[SOGGA] TiNb2WCo2 [I4mm], +3% biaxial strain in the (001) plane, other dimensions held: density of states within about 0.4 eV of the Fermi level = 1.181 states/eV per atom
[AM05] Mg3HfTi2Pt6 [Cmmm]: density of states within about 0.4 eV of the Fermi level = 0.590 states/eV per atom, spin polarisation near the Fermi level = 3.01 %, largest spin moment on one atom = 0.399 μB